| formula | space group | theory | magnetic moment [μB/atom] |
|---|---|---|---|
| FeOI | P2/c | rVV10+SOC | 0.00 |